Computed values

* gas-phase reaction Mo(CH2CHCH2)4 → Mo(CH2CHCH2)2 + CH2CHCH2CH2CHCH2: CCSD(T)//PBE0-D3(BJ) (remark: the same calculation in ωB97M-V missed its lab check on main-group barriers; the saddle lies below the separated products; the products need a change of spin) ΔH‡(298 K), single step 134.7 kJ mol⁻¹
* low-density a-InGaZnO4 (ρ = 5.53 g/cm³), In atom (with a share of the trapped electrons; neighbours O at 2.08, 2.12, 2.29 and 2.45 Å; nearest metal In at 2.75 Å; 1.55 Å from the defect) at an O vacancy (charge 0; the missing O was bonded to 2 In and 1 Ga; nearest metals In at 1.5 Å, In at 2.0 Å, Ga at 2.9 Å, Ga at 3.2 Å and In at 3.2 Å): r2SCAN (remark: not checked against measurements; a learned potential made the glass; with the core hole its sign may differ) ΔEB(In 1s, initial state) with respect to the pristine-film In average 0.26 eV, initial-state indium 1s core-electron binding energy minus that of the same atom without the defect 0.44 eV
* 4H-SiC, substitutional Bi impurity at the Si site (BiSi), 4H polytype, hexagonal (h) Si site, charge +1, no free-carrier scattering, averaged over directions: r²SCAN + T-matrix and Boltzmann transport (remark: this method missed its lab check on dopants that give free carriers; the defect's scattering is probably a little low; rough, as it's largely extrapolated to long waves) lattice thermal conductivity at 300 K for a defect concentration of 1 × 10²¹ cm⁻³ 37.6 W/m·K
* the gas-phase dissociation WH4⁺ → WH3⁺ (rearranged) + H: ωB97M-V//ωB97X-D3(BJ) (remark: not checked against measurements; a ground state's spin is unsure) energy of dissociation at 0 K 2.67 eV
* O-vacancy defect near the interface of an amorphous Al2O3 film on amorphous In3GaZn2O8, 0.6 Å into the amorphous In3GaZn2O8 from interface 2: HISS (remark: one site in one model; shallow levels aren't counted; a lower structure may be missing) most stable charge state over the full EF range of the a-In3GaZn2O8 bandgap 2 e
* amorphous In-Ga-Zn oxide (In:Ga:Zn = 3:1:2), metal atom (of those within 4 Å) whose 1s level changes most at interstitial H (charge +1): HSE06 ΔSCF on r²SCAN geometries (remark: not checked against measurements; a learned potential made the glass; without the cell's charged background, about 0.2 eV higher per unit of positive charge; some sites aren't minima in HSE06; some sites include a lasting rearrangement of the glass) mean In 3d core-level binding-energy shift over the 4 sites bonded to 5 O (relative to the In mean in the defect-free film) 0.07 eV, mean In 3d core-level binding-energy shift over the 6 sites bonded to 6 O (relative to the In mean in the defect-free film) 0.12 eV
* the reaction Ir(CH3CH(CH2)CH3)F5* → Ir(CH3C(CH2)CH3)F5* + H* on Al/Ir-terminated IrAl(110): harmonic transition-state theory on optB88-vdW//rev-vdW-DF2 (remark: the same calculation in rev-vdW-DF2 missed its lab check on barriers) log₁₀(k_−1/s⁻¹), reverse step, per site with θ = 1 for each reacting adsorbate, T = 300 °C 5.8
* amorphous WO3 with 4.1 OH/nm² (model of the native oxide on W), reaction MoO2(acac)2 → MoO2(acac)* + acac* (MoO2(acac)2 = bis(acetylacetonato)dioxomolybdenum), 1.46 nm² cell: ωB97M-V//r²SCAN+rVV10 (remark: r2SCAN+rVV10 missed its lab check on barriers; from a constrained structure, not a true saddle; one patch of a glass that a learned potential made) surface reaction barrier starting from the adsorbed state 1.72 eV, transition-state energy referenced to the reactants at infinite separation 0.31 eV
* Ti adatom on a freestanding 2H-MoS2 monolayer: HSE06 (remark: such values missed their lab check) (+2/+1) charge transition level above the VBM 0.52 eV, (+2/+1) charge transition level below the CBM 1.71 eV, vacuum-aligned ε(+2/+1) -5.86 eV, (+1/0) charge transition level above the VBM 1.04 eV, (+1/0) charge transition level below the CBM 1.19 eV, vacuum-aligned ε(+1/0) -5.34 eV
* gaseous AuMe3(vtms), vtms: vinyltrimethylsilane: PBE0-D3(BJ) shortest Au–C bond distance between the central atom and a ligand 2.047 Å, longest center-to-ligand Au-C distance 2.331 Å, intrinsic atomic orbital (IAO) charge of the central Au atom 1.01 e, QTAIM atomic charge q(Au) at the central atom 0.42 e
* reaction CH2NH2(a) → CH2NH(a) + H(a) on IrSi(011), Si termination, b < a < c axis convention: RPBE//rev-vdW-DF2 activation energy from the adsorbed reactant 1.03 eV
* zinc-blende AlAs (F-43m), interstitial Ni, neutral: r2SCAN on-site force constant of Ni along the softest direction 1.6 eV/Å², on-site IFC of Ni (intermediate axis) 5.7 eV/Å², on-site IFC of Ni (stiffest axis) 5.7 eV/Å²
* gaseous Si(SH)2, name: bis(sulfanyl)silicon: ωB97X-D3(BJ) center-to-ligand Si-S separation 2.128 Å, S–Si–S angle 95 degrees
* amorphous ternary oxide containing gallium and zinc in a mole ratio of 5 to 1, O atom (bonded to 3 Ga; 2.91 Å from the defect) at interstitial H (charge +1; as a hydroxyl; nearest metals Ga at 2.4 Å, Zn at 2.4 Å, Ga at 2.6 Å, Ga at 3.1 Å and Ga at 3.2 Å): r2SCAN (remark: not checked against measurements; a learned potential made the glass; without the cell's charged background, about 0.2 eV higher per unit of positive charge; with the core hole its sign may differ) ΔEB(O 1s, initial state) with respect to the pristine-film O average 0.30 eV, initial-state oxygen 1s core-electron binding energy minus that of the same atom without the defect 0.87 eV
* α-PbO2-type TiO2 with 4 Al for Ti and 2 O vacancies in 16 formula units, lowest arrangement found, stress-free, space group P-1: HSE06 on r²SCAN+rVV10 geometries (remark: not checked against measurements; the α-PbO2-type cell's phonons weren't tested) calculated electronic band gap 4.41 eV
* TiN (Fm-3m, No. 225), in tension along [211], other stresses relaxed: RPBE σ_true at 1% tensile strain 4.20 GPa, σ_true at 2.5% tensile strain 10.1 GPa, σ_true at 5% tensile strain 18.8 GPa, σ_true at 7.5% tensile strain 26.0 GPa, σ_true at 10% tensile strain 31.3 GPa, σ_true at 12.5% tensile strain 34.4 GPa